Relaxed structures from a DFT study of an adlayer of CH3 on Al/Cu-terminated η2-CuAl(001) (axes b < c < a)

They can include metastable forms and reference structures, such as a clean host or a free molecule. Learned potentials proposed many of the starting structures, and made any amorphous part.

A slab (Al60C13Cu55H39), relaxed in rev-vdW-DF2 with the first 80 atoms held:
167
Lattice="11.861 0 0 -5.7262 10.3872 0 0 0 27.5" pbc="T T F"
Al 3.222 1.439 6
Cu 5.719 1.651 6.026
Al -0.295 3.516 6
Cu 2.202 3.728 6.026
Al 8.048 5.594 6
Cu -1.315 5.806 6.026
Al 4.531 7.671 6
Cu 7.028 7.883 6.026
Al 1.013 9.749 6
Cu 3.511 9.961 6.026
Al 8.217 1.863 6.053
Al 4.699 3.94 6.053
Al 1.182 6.018 6.053
Al -2.335 8.095 6.053
Al 6.008 10.173 6.053
Cu 1.074 1.818 7.314
Cu 9.417 3.895 7.314
Cu 5.9 5.973 7.314
Cu 2.382 8.05 7.314
Cu -1.135 10.128 7.314
Cu 10.333 1.429 7.399
Cu 6.815 3.507 7.399
Cu 3.298 5.584 7.399
Cu -0.219 7.662 7.399
Cu -3.737 9.739 7.399
Al 5.745 1.694 8.638
Al 2.228 3.772 8.638
Al -1.29 5.849 8.638
Al 7.054 7.926 8.638
Al 3.536 10.004 8.638
Al 2.954 0.985 8.86
Al -0.563 3.063 8.86
Al 7.78 5.14 8.86
Al 4.263 7.217 8.86
Al 0.745 9.295 8.86
Al 0.163 0.276 9.083
Al 8.507 2.353 9.083
Al 4.989 4.431 9.083
Al 1.472 6.508 9.083
Al -2.046 8.586 9.083
Cu 7.436 0.541 10.321
Cu 3.919 2.618 10.321
Cu 0.401 4.696 10.321
Cu -3.116 6.773 10.321
Cu 5.227 8.851 10.321
Cu 4.834 0.152 10.406
Cu 1.317 2.229 10.406
Cu -2.201 4.307 10.406
Cu 6.143 6.384 10.406
Cu 2.625 8.462 10.406
Al 9.552 0.107 11.668
Cu 0.189 0.319 11.694
Al 2.686 0.531 11.72
Al 6.035 2.185 11.668
Cu 8.532 2.397 11.694
Al -0.832 2.608 11.72
Al 2.517 4.262 11.668
Cu 5.015 4.474 11.694
Al 7.512 4.686 11.72
Al -1 6.34 11.668
Cu 1.497 6.551 11.694
Al 3.995 6.763 11.72
Al -4.518 8.417 11.668
Cu -2.02 8.629 11.694
Al 0.477 8.841 11.72
Cu 7.404 0.486 12.982
Cu 3.886 2.564 12.982
Cu 0.369 4.641 12.982
Cu -3.148 6.718 12.982
Cu 5.195 8.796 12.982
Cu 4.802 0.097 13.067
Cu 1.284 2.175 13.067
Cu -2.233 4.252 13.067
Cu 6.111 6.33 13.067
Cu 2.593 8.407 13.067
Al 0.214 0.362 14.305
Al 8.557 2.44 14.305
Al 5.04 4.517 14.305
Al 1.523 6.595 14.305
Al -1.995 8.672 14.305
Al 2.267 3.791 14.528
Al -1.221 5.915 14.489
Al 3.592 10.073 14.515
Al 7.06 7.978 14.559
Al 5.717 1.595 14.748
Al -0.59 3.095 14.697
Al 4.271 7.231 14.694
Al 0.796 9.298 14.728
Al 2.945 1.004 14.76
Al 7.8 5.145 14.757
Cu 7.736 0.913 16.045
Cu 10.257 1.275 16.049
Cu 6.745 3.337 16.041
Cu 0.669 5.101 16.006
Cu 3.157 5.435 15.965
Cu -2.923 7.123 15.979
Cu -0.328 7.542 16.011
Cu 5.468 9.26 16.084
Cu -3.83 9.587 16.067
Cu 4.185 3.003 16.154
Cu -0.464 3.209 17.085
Al 5.383 5.169 17.104
Cu 4.332 7.321 17.106
Cu 0.509 9.694 17.116
Cu 3.102 0.989 17.227
Al -1.57 5.435 17.212
Cu 7.815 5.281 17.258
Al 1.733 7.165 17.404
Al 0.454 0.872 17.524
Al 8.784 2.834 17.491
Al 2.092 3.467 17.489
Al 6.936 7.696 17.53
Al 3.385 9.658 17.491
Al -1.868 8.803 17.58
Al 5.172 1.61 18.3
C 4.66 6.212 18.877
C -0.841 4.744 18.965
H 0.928 9.41 19.034
C 6.316 0.074 19.102
H -0.508 3.693 19.088
H 4.849 5.144 19.119
H 0.009 5.369 19.233
H 3.632 6.366 19.211
C 3.342 0.775 19.289
C 7.881 5.438 19.271
H 7.19 0.659 19.386
H 2.286 1.004 19.426
C 8.797 2.368 19.432
H -1.485 7.023 19.425
C 1.492 7.082 19.399
C 6.94 8.408 19.386
C 0.152 1.197 19.496
H 6.305 3.698 19.494
C 2.282 3.821 19.456
H 5.346 6.77 19.518
C -1.743 8.088 19.452
H -4.227 9.248 19.467
C 3.683 9.53 19.482
H 9.041 1.313 19.554
H 10.969 1.497 19.615
H -3.295 6.228 19.579
H 5.943 8.793 19.609
H -2.229 10.141 19.631
C 5.549 2.946 19.726
H 8.235 4.487 19.666
H 2.996 4.619 19.669
H -1.651 4.866 19.694
H 6.908 5.642 19.723
H 0.457 7.302 19.664
H 3.964 8.492 19.694
H 0.749 2.057 19.824
H 1.737 6.111 19.841
H 4.512 10.157 19.81
H 7.841 2.544 19.93
H 1.332 4.103 19.92
H 2.116 7.824 19.907
H 5.62 0.04 19.955
H 3.852 1.425 20.018
H 2.632 2.93 19.981
H 9.555 2.933 19.989
H 4.632 3.457 20.038
H -0.936 8.583 20.007
H -2.649 8.185 20.056
H 2.817 9.766 20.109
H 0.352 0.375 20.192
H 7.202 7.676 20.157
H 5.908 2.39 20.611

A slab (Al60C13Cu55H39), relaxed in rev-vdW-DF2 with the first 80 atoms held:
167
Lattice="11.861 0 0 -5.7262 10.3872 0 0 0 27.5" pbc="T T F"
Al 3.222 1.439 6
Cu 5.719 1.651 6.026
Al -0.295 3.516 6
Cu 2.202 3.728 6.026
Al 8.048 5.594 6
Cu -1.315 5.806 6.026
Al 4.531 7.671 6
Cu 7.028 7.883 6.026
Al 1.013 9.749 6
Cu 3.511 9.961 6.026
Al 8.217 1.863 6.053
Al 4.699 3.94 6.053
Al 1.182 6.018 6.053
Al -2.335 8.095 6.053
Al 6.008 10.173 6.053
Cu 1.074 1.818 7.314
Cu 9.417 3.895 7.314
Cu 5.9 5.973 7.314
Cu 2.382 8.05 7.314
Cu -1.135 10.128 7.314
Cu 10.333 1.429 7.399
Cu 6.815 3.507 7.399
Cu 3.298 5.584 7.399
Cu -0.219 7.662 7.399
Cu -3.737 9.739 7.399
Al 5.745 1.694 8.638
Al 2.228 3.772 8.638
Al -1.29 5.849 8.638
Al 7.054 7.926 8.638
Al 3.536 10.004 8.638
Al 2.954 0.985 8.86
Al -0.563 3.063 8.86
Al 7.78 5.14 8.86
Al 4.263 7.217 8.86
Al 0.745 9.295 8.86
Al 0.163 0.276 9.083
Al 8.507 2.353 9.083
Al 4.989 4.431 9.083
Al 1.472 6.508 9.083
Al -2.046 8.586 9.083
Cu 7.436 0.541 10.321
Cu 3.919 2.618 10.321
Cu 0.401 4.696 10.321
Cu -3.116 6.773 10.321
Cu 5.227 8.851 10.321
Cu 4.834 0.152 10.406
Cu 1.317 2.229 10.406
Cu -2.201 4.307 10.406
Cu 6.143 6.384 10.406
Cu 2.625 8.462 10.406
Al 9.552 0.107 11.668
Cu 0.189 0.319 11.694
Al 2.686 0.531 11.72
Al 6.035 2.185 11.668
Cu 8.532 2.397 11.694
Al -0.832 2.608 11.72
Al 2.517 4.262 11.668
Cu 5.015 4.474 11.694
Al 7.512 4.686 11.72
Al -1 6.34 11.668
Cu 1.497 6.551 11.694
Al 3.995 6.763 11.72
Al -4.518 8.417 11.668
Cu -2.02 8.629 11.694
Al 0.477 8.841 11.72
Cu 7.404 0.486 12.982
Cu 3.886 2.564 12.982
Cu 0.369 4.641 12.982
Cu -3.148 6.718 12.982
Cu 5.195 8.796 12.982
Cu 4.802 0.097 13.067
Cu 1.284 2.175 13.067
Cu -2.233 4.252 13.067
Cu 6.111 6.33 13.067
Cu 2.593 8.407 13.067
Al 0.214 0.362 14.305
Al 8.557 2.44 14.305
Al 5.04 4.517 14.305
Al 1.523 6.595 14.305
Al -1.995 8.672 14.305
Al 2.274 3.797 14.525
Al -1.214 5.927 14.459
Al 7.062 7.988 14.533
Al 3.59 10.077 14.519
Al -0.579 3.103 14.72
Al 4.277 7.21 14.686
Al 0.792 9.283 14.71
Al 2.948 1.004 14.759
Al 5.718 1.588 14.754
Al 7.794 5.139 14.753
Cu 7.731 0.929 16.048
Cu 0.665 5.088 15.99
Cu 3.158 5.431 15.975
Cu -2.935 7.12 15.962
Cu -0.324 7.52 16.024
Cu -3.851 9.588 16.045
Cu 10.248 1.297 16.064
Cu 6.731 3.344 16.058
Cu 5.456 9.267 16.072
Cu 4.2 2.989 16.16
Cu -0.529 3.256 17.14
Al -1.595 5.405 17.134
Cu 4.26 7.349 17.078
Cu 0.459 9.721 17.055
Cu 3.092 0.981 17.22
Cu 7.823 5.269 17.249
Al 5.341 5.099 17.251
Al 2.085 3.413 17.449
Al 0.47 0.925 17.503
Al 1.706 7.086 17.455
Al 6.917 7.68 17.483
Al -1.895 8.827 17.54
Al 3.373 9.708 17.475
Al 8.739 2.809 17.559
Al 5.119 1.502 18.419
H 0.92 9.3 18.842
C -0.821 4.611 18.897
C 4.694 5.976 18.98
H 0.229 4.442 19.125
H 4.334 7.028 19.051
C 0.553 10.314 19.095
H -0.991 5.664 19.204
C 3.205 0.755 19.297
H 3.857 5.369 19.323
C 7.849 5.377 19.263
C 6.857 8.374 19.349
H 6.506 9.405 19.315
H -3.231 10.316 19.332
H 7.167 0.454 19.436
C 2.269 3.778 19.413
C -1.758 8.082 19.39
C 0.097 1.136 19.476
C 8.807 2.43 19.52
H -1.457 4.006 19.541
C 1.499 6.984 19.468
H -2.391 7.192 19.488
H -0.721 7.77 19.545
C 3.571 9.54 19.464
H 7.187 4.592 19.634
H 7.502 6.338 19.637
H 2.741 1.633 19.736
H -0.096 2.203 19.652
H 3.282 3.534 19.739
H 2.078 4.813 19.694
H 8.845 5.209 19.677
H 5.52 5.925 19.697
H 4.551 9.096 19.665
H 11.06 0.595 19.774
H 8.095 1.674 19.846
H 9.8 2.053 19.772
H 5.291 3.795 19.795
H 0.787 6.22 19.79
H -4.028 8.377 19.841
C 5.473 2.729 19.946
H 2.462 6.758 19.942
H 1.155 7.919 19.923
H 2.82 8.857 19.864
H 9.225 0.084 20.031
H 4.004 0.442 19.981
H 1.58 3.156 20
H 6.168 7.823 20.002
H -0.083 10.096 19.965
H 8.614 3.312 20.138
H 0.901 0.836 20.155
H -2.023 8.75 20.219
H 6.501 2.623 20.305
H 4.816 2.407 20.771

A slab (Al60C14Cu55H42), relaxed in rev-vdW-DF2 with the first 80 atoms held:
171
Lattice="11.861 0 0 -5.7262 10.3872 0 0 0 27.5" pbc="T T F"
Al 3.222 1.439 6
Cu 5.719 1.651 6.026
Al -0.295 3.516 6
Cu 2.202 3.728 6.026
Al 8.048 5.594 6
Cu -1.315 5.806 6.026
Al 4.531 7.671 6
Cu 7.028 7.883 6.026
Al 1.013 9.749 6
Cu 3.511 9.961 6.026
Al 8.217 1.863 6.053
Al 4.699 3.94 6.053
Al 1.182 6.018 6.053
Al -2.335 8.095 6.053
Al 6.008 10.173 6.053
Cu 1.074 1.818 7.314
Cu 9.417 3.895 7.314
Cu 5.9 5.973 7.314
Cu 2.382 8.05 7.314
Cu -1.135 10.128 7.314
Cu 10.333 1.429 7.399
Cu 6.815 3.507 7.399
Cu 3.298 5.584 7.399
Cu -0.219 7.662 7.399
Cu -3.737 9.739 7.399
Al 5.745 1.694 8.638
Al 2.228 3.772 8.638
Al -1.29 5.849 8.638
Al 7.054 7.926 8.638
Al 3.536 10.004 8.638
Al 2.954 0.985 8.86
Al -0.563 3.063 8.86
Al 7.78 5.14 8.86
Al 4.263 7.217 8.86
Al 0.745 9.295 8.86
Al 0.163 0.276 9.083
Al 8.507 2.353 9.083
Al 4.989 4.431 9.083
Al 1.472 6.508 9.083
Al -2.046 8.586 9.083
Cu 7.436 0.541 10.321
Cu 3.919 2.618 10.321
Cu 0.401 4.696 10.321
Cu -3.116 6.773 10.321
Cu 5.227 8.851 10.321
Cu 4.834 0.152 10.406
Cu 1.317 2.229 10.406
Cu -2.201 4.307 10.406
Cu 6.143 6.384 10.406
Cu 2.625 8.462 10.406
Al 9.552 0.107 11.668
Cu 0.189 0.319 11.694
Al 2.686 0.531 11.72
Al 6.035 2.185 11.668
Cu 8.532 2.397 11.694
Al -0.832 2.608 11.72
Al 2.517 4.262 11.668
Cu 5.015 4.474 11.694
Al 7.512 4.686 11.72
Al -1 6.34 11.668
Cu 1.497 6.551 11.694
Al 3.995 6.763 11.72
Al -4.518 8.417 11.668
Cu -2.02 8.629 11.694
Al 0.477 8.841 11.72
Cu 7.404 0.486 12.982
Cu 3.886 2.564 12.982
Cu 0.369 4.641 12.982
Cu -3.148 6.718 12.982
Cu 5.195 8.796 12.982
Cu 4.802 0.097 13.067
Cu 1.284 2.175 13.067
Cu -2.233 4.252 13.067
Cu 6.111 6.33 13.067
Cu 2.593 8.407 13.067
Al 0.214 0.362 14.305
Al 8.557 2.44 14.305
Al 5.04 4.517 14.305
Al 1.523 6.595 14.305
Al -1.995 8.672 14.305
Al -1.198 5.935 14.506
Al 7.089 8.043 14.464
Al 5.752 1.725 14.568
Al 2.245 3.766 14.557
Al 3.549 10.049 14.558
Al 2.96 1.003 14.729
Al -0.597 3.093 14.683
Al 7.798 5.149 14.715
Al 0.637 9.36 14.795
Al 4.516 7.206 14.95
Cu 0.673 5.03 15.917
Cu 3.209 5.438 15.946
Cu -2.884 7.108 15.94
Cu 10.276 1.294 16.043
Cu 6.76 3.342 15.986
Cu 2.477 8.238 15.991
Cu -3.832 9.586 16.01
Cu 4.146 3.024 16.064
Cu 5.428 9.296 16.056
Cu 7.596 0.921 16.151
Cu -0.31 7.479 16.224
Cu -0.37 3.146 17.071
Al 6.849 7.397 17.139
Cu 3.261 0.959 17.168
Cu 7.911 5.181 17.179
Al -1.514 5.378 17.212
Al 5.373 4.943 17.334
Cu 0.553 9.562 17.366
Al 0.589 0.84 17.546
Al 8.801 2.817 17.504
Al 2.156 3.293 17.589
Al -1.992 8.904 17.618
Al 3.453 10.113 17.64
Al 5.611 1.748 17.696
H 2.169 5.901 18.039
H 2.807 7.544 17.972
C 2.173 6.862 18.573
H 4.893 7.92 18.595
C -0.663 4.462 18.825
C 5.967 8.026 18.764
H -0.391 3.377 18.921
H 6.178 9.083 18.897
Al 0.384 7.571 18.981
H 0.232 5.005 19.121
C 3.44 0.759 19.159
C 4.886 5.261 19.224
C 8.012 5.412 19.173
H 4.405 6.229 19.326
H 6.859 0.075 19.383
C -2.556 8.29 19.426
H 2.642 0.104 19.487
H 3.249 1.755 19.546
C 8.949 2.417 19.457
H 7.522 6.329 19.488
H 2.685 6.727 19.54
H -3.621 8.545 19.533
H 4.374 0.415 19.594
C 0.457 0.819 19.566
C 5.843 2.372 19.579
C 2.142 3.749 19.58
H -1.411 4.544 19.618
H 4.187 4.508 19.562
H 7.49 4.564 19.612
H -2.84 5.427 19.586
H -2.469 7.216 19.563
C 0.67 9.503 19.61
C 3.64 9.717 19.588
H 9.912 1.949 19.67
H 6.568 3.182 19.652
H 6.207 7.508 19.7
H 8.172 1.737 19.806
H 2.138 4.821 19.785
H 3.387 8.676 19.811
H -0.523 1.164 19.907
H 1.185 1.54 19.941
H 4.888 2.759 19.943
H 5.758 5.239 19.88
H 4.67 9.871 19.903
H 1.245 3.335 20.051
H 2.989 3.339 20.142
H 8.88 3.315 20.08
H -5.058 10.268 20.096
H -0.229 9.69 20.205
H 3.011 10.366 20.198
H 6.151 1.593 20.286
H -2.033 8.769 20.261
H 1.403 9.019 20.276
H -1.107 6.24 20.844
C -0.187 6.828 20.754
H 0.641 6.192 21.114
H -0.282 7.668 21.462

A slab (Al60C14Cu55H42), relaxed in rev-vdW-DF2 with the first 80 atoms held:
171
Lattice="11.861 0 0 -5.7262 10.3872 0 0 0 27.5" pbc="T T F"
Al 3.222 1.439 6
Cu 5.719 1.651 6.026
Al -0.295 3.516 6
Cu 2.202 3.728 6.026
Al 8.048 5.594 6
Cu -1.315 5.806 6.026
Al 4.531 7.671 6
Cu 7.028 7.883 6.026
Al 1.013 9.749 6
Cu 3.511 9.961 6.026
Al 8.217 1.863 6.053
Al 4.699 3.94 6.053
Al 1.182 6.018 6.053
Al -2.335 8.095 6.053
Al 6.008 10.173 6.053
Cu 1.074 1.818 7.314
Cu 9.417 3.895 7.314
Cu 5.9 5.973 7.314
Cu 2.382 8.05 7.314
Cu -1.135 10.128 7.314
Cu 10.333 1.429 7.399
Cu 6.815 3.507 7.399
Cu 3.298 5.584 7.399
Cu -0.219 7.662 7.399
Cu -3.737 9.739 7.399
Al 5.745 1.694 8.638
Al 2.228 3.772 8.638
Al -1.29 5.849 8.638
Al 7.054 7.926 8.638
Al 3.536 10.004 8.638
Al 2.954 0.985 8.86
Al -0.563 3.063 8.86
Al 7.78 5.14 8.86
Al 4.263 7.217 8.86
Al 0.745 9.295 8.86
Al 0.163 0.276 9.083
Al 8.507 2.353 9.083
Al 4.989 4.431 9.083
Al 1.472 6.508 9.083
Al -2.046 8.586 9.083
Cu 7.436 0.541 10.321
Cu 3.919 2.618 10.321
Cu 0.401 4.696 10.321
Cu -3.116 6.773 10.321
Cu 5.227 8.851 10.321
Cu 4.834 0.152 10.406
Cu 1.317 2.229 10.406
Cu -2.201 4.307 10.406
Cu 6.143 6.384 10.406
Cu 2.625 8.462 10.406
Al 9.552 0.107 11.668
Cu 0.189 0.319 11.694
Al 2.686 0.531 11.72
Al 6.035 2.185 11.668
Cu 8.532 2.397 11.694
Al -0.832 2.608 11.72
Al 2.517 4.262 11.668
Cu 5.015 4.474 11.694
Al 7.512 4.686 11.72
Al -1 6.34 11.668
Cu 1.497 6.551 11.694
Al 3.995 6.763 11.72
Al -4.518 8.417 11.668
Cu -2.02 8.629 11.694
Al 0.477 8.841 11.72
Cu 7.404 0.486 12.982
Cu 3.886 2.564 12.982
Cu 0.369 4.641 12.982
Cu -3.148 6.718 12.982
Cu 5.195 8.796 12.982
Cu 4.802 0.097 13.067
Cu 1.284 2.175 13.067
Cu -2.233 4.252 13.067
Cu 6.111 6.33 13.067
Cu 2.593 8.407 13.067
Al 0.214 0.362 14.305
Al 8.557 2.44 14.305
Al 5.04 4.517 14.305
Al 1.523 6.595 14.305
Al -1.995 8.672 14.305
Al -1.198 5.935 14.507
Al 7.089 8.045 14.463
Al 5.751 1.726 14.567
Al 2.244 3.766 14.557
Al 3.55 10.049 14.557
Al 2.96 1.003 14.729
Al -0.597 3.093 14.683
Al 7.798 5.149 14.715
Al 0.637 9.36 14.794
Al 4.518 7.206 14.951
Cu 0.673 5.03 15.918
Cu 3.21 5.438 15.946
Cu -2.884 7.108 15.94
Cu 10.276 1.294 16.042
Cu 6.759 3.343 15.986
Cu 2.477 8.236 15.99
Cu -3.833 9.586 16.011
Cu 7.596 0.923 16.148
Cu 4.144 3.024 16.064
Cu 5.428 9.296 16.056
Cu -0.306 7.479 16.224
Cu -0.372 3.147 17.072
Al 6.847 7.394 17.136
Cu 3.256 0.958 17.17
Cu 7.912 5.18 17.18
Al -1.513 5.381 17.215
Al 5.373 4.944 17.335
Cu 0.56 9.563 17.364
Al 8.799 2.816 17.504
Al 0.585 0.841 17.55
Al 2.154 3.292 17.589
Al -1.986 8.905 17.616
Al 3.451 10.111 17.637
Al 5.608 1.743 17.691
H 2.181 5.897 18.035
H 2.833 7.534 17.969
C 2.193 6.859 18.57
H 4.913 7.951 18.605
C -0.665 4.462 18.827
C 5.989 8.035 18.768
H -0.393 3.376 18.922
H 6.222 9.087 18.901
Al 0.404 7.571 18.97
H 0.229 5.004 19.125
C 3.435 0.752 19.161
C 4.888 5.269 19.224
C 8.012 5.406 19.174
H 4.452 6.257 19.332
H 6.868 0.085 19.386
C -2.542 8.281 19.424
H 2.637 0.096 19.489
C 8.942 2.413 19.456
H 7.521 6.324 19.49
H 2.704 6.718 19.535
H -3.607 8.533 19.537
H 4.369 0.406 19.594
C 0.453 0.829 19.572
H 3.246 1.747 19.551
C 5.831 2.374 19.572
H 6.569 3.172 19.648
C 2.14 3.747 19.58
H -1.414 4.543 19.62
H 4.152 4.547 19.551
H 7.489 4.558 19.612
H -2.841 5.422 19.588
H -2.452 7.207 19.555
C 0.681 9.509 19.599
C 3.648 9.716 19.584
H 9.902 1.937 19.669
H 6.224 7.51 19.702
H 8.16 1.737 19.803
H 2.131 4.819 19.786
H 3.398 8.676 19.81
H -0.522 1.189 19.913
H 1.191 1.542 19.943
H 4.879 2.782 19.918
H 5.754 5.203 19.887
H 4.68 9.874 19.892
H 1.245 3.33 20.052
H 2.989 3.34 20.14
H 8.878 3.309 20.082
H -5.074 10.279 20.108
H -0.221 9.687 20.192
H 3.023 10.366 20.197
H 6.115 1.594 20.288
H -2.016 8.757 20.259
H 1.413 9.021 20.264
C -0.163 6.833 20.747
H -1.081 6.243 20.839
H 0.668 6.201 21.109
H -0.26 7.675 21.453

A slab (Al60C14Cu55H42), relaxed in rev-vdW-DF2 with the first 80 atoms held:
171
Lattice="11.861 0 0 -5.7262 10.3872 0 0 0 27.5" pbc="T T F"
Al 3.222 1.439 6
Cu 5.719 1.651 6.026
Al -0.295 3.516 6
Cu 2.202 3.728 6.026
Al 8.048 5.594 6
Cu -1.315 5.806 6.026
Al 4.531 7.671 6
Cu 7.028 7.883 6.026
Al 1.013 9.749 6
Cu 3.511 9.961 6.026
Al 8.217 1.863 6.053
Al 4.699 3.94 6.053
Al 1.182 6.018 6.053
Al -2.335 8.095 6.053
Al 6.008 10.173 6.053
Cu 1.074 1.818 7.314
Cu 9.417 3.895 7.314
Cu 5.9 5.973 7.314
Cu 2.382 8.05 7.314
Cu -1.135 10.128 7.314
Cu 10.333 1.429 7.399
Cu 6.815 3.507 7.399
Cu 3.298 5.584 7.399
Cu -0.219 7.662 7.399
Cu -3.737 9.739 7.399
Al 5.745 1.694 8.638
Al 2.228 3.772 8.638
Al -1.29 5.849 8.638
Al 7.054 7.926 8.638
Al 3.536 10.004 8.638
Al 2.954 0.985 8.86
Al -0.563 3.063 8.86
Al 7.78 5.14 8.86
Al 4.263 7.217 8.86
Al 0.745 9.295 8.86
Al 0.163 0.276 9.083
Al 8.507 2.353 9.083
Al 4.989 4.431 9.083
Al 1.472 6.508 9.083
Al -2.046 8.586 9.083
Cu 7.436 0.541 10.321
Cu 3.919 2.618 10.321
Cu 0.401 4.696 10.321
Cu -3.116 6.773 10.321
Cu 5.227 8.851 10.321
Cu 4.834 0.152 10.406
Cu 1.317 2.229 10.406
Cu -2.201 4.307 10.406
Cu 6.143 6.384 10.406
Cu 2.625 8.462 10.406
Al 9.552 0.107 11.668
Cu 0.189 0.319 11.694
Al 2.686 0.531 11.72
Al 6.035 2.185 11.668
Cu 8.532 2.397 11.694
Al -0.832 2.608 11.72
Al 2.517 4.262 11.668
Cu 5.015 4.474 11.694
Al 7.512 4.686 11.72
Al -1 6.34 11.668
Cu 1.497 6.551 11.694
Al 3.995 6.763 11.72
Al -4.518 8.417 11.668
Cu -2.02 8.629 11.694
Al 0.477 8.841 11.72
Cu 7.404 0.486 12.982
Cu 3.886 2.564 12.982
Cu 0.369 4.641 12.982
Cu -3.148 6.718 12.982
Cu 5.195 8.796 12.982
Cu 4.802 0.097 13.067
Cu 1.284 2.175 13.067
Cu -2.233 4.252 13.067
Cu 6.111 6.33 13.067
Cu 2.593 8.407 13.067
Al 0.214 0.362 14.305
Al 8.557 2.44 14.305
Al 5.04 4.517 14.305
Al 1.523 6.595 14.305
Al -1.995 8.672 14.305
Al -1.198 5.935 14.507
Al 7.089 8.044 14.464
Al 5.752 1.725 14.567
Al 2.245 3.766 14.556
Al 3.549 10.049 14.558
Al 2.961 1.003 14.729
Al -0.597 3.093 14.683
Al 7.798 5.149 14.715
Al 0.637 9.36 14.794
Al 4.516 7.207 14.949
Cu 0.673 5.03 15.917
Cu 3.209 5.438 15.945
Cu -2.883 7.108 15.94
Cu 10.275 1.294 16.043
Cu 6.759 3.342 15.986
Cu 2.477 8.238 15.992
Cu -3.833 9.586 16.01
Cu 4.144 3.025 16.064
Cu 5.428 9.296 16.056
Cu 7.595 0.922 16.151
Cu -0.308 7.48 16.224
Cu -0.373 3.148 17.072
Al 6.851 7.396 17.139
Cu 3.257 0.96 17.169
Cu 7.911 5.181 17.18
Al -1.515 5.38 17.213
Al 5.373 4.944 17.333
Cu 0.554 9.563 17.367
Al 0.586 0.842 17.547
Al 8.799 2.817 17.504
Al 2.152 3.296 17.588
Al -1.99 8.906 17.617
Al 3.452 10.114 17.64
Al 5.609 1.746 17.694
H 2.17 5.898 18.044
H 2.811 7.54 17.968
C 2.177 6.862 18.574
H 4.9 7.935 18.595
C -0.666 4.464 18.827
C 5.975 8.033 18.763
H -0.395 3.378 18.922
H 6.194 9.088 18.896
Al 0.389 7.573 18.983
H 0.229 5.006 19.123
C 3.436 0.755 19.16
C 4.884 5.267 19.221
C 8.008 5.411 19.175
H 4.421 6.244 19.323
H 6.86 0.079 19.386
C -2.551 8.285 19.424
H 2.637 0.1 19.488
H 3.246 1.751 19.547
C 8.943 2.416 19.457
H 7.518 6.328 19.49
H 2.691 6.73 19.54
H -3.616 8.539 19.535
H 4.369 0.41 19.596
C 0.454 0.825 19.567
C 5.834 2.375 19.576
C 2.139 3.749 19.58
H -1.414 4.546 19.619
H 4.168 4.528 19.554
H 7.485 4.563 19.612
H -2.845 5.426 19.589
H -2.463 7.211 19.557
C 0.672 9.507 19.611
C 3.643 9.718 19.587
H 9.905 1.945 19.672
H 6.565 3.179 19.65
H 6.211 7.513 19.7
H 8.163 1.739 19.806
H 2.134 4.821 19.789
H 3.39 8.677 19.811
H -0.525 1.176 19.907
H 1.186 1.542 19.941
H 4.88 2.771 19.93
H 5.752 5.228 19.882
H 4.673 9.873 19.9
H 1.243 3.333 20.051
H 2.987 3.338 20.14
H 8.876 3.314 20.08
H -5.067 10.274 20.102
H -0.227 9.692 20.207
H 3.015 10.367 20.199
H 6.13 1.595 20.287
H -2.026 8.762 20.259
H 1.406 9.023 20.277
H -1.104 6.248 20.844
C -0.18 6.83 20.755
H 0.644 6.186 21.112
H -0.267 7.667 21.466
